DFT results

With PBE, we obtain for Mg2Cd4Se3Te3 [P3m1] a m_h* (harmonic average over directions) of 0.268 m0.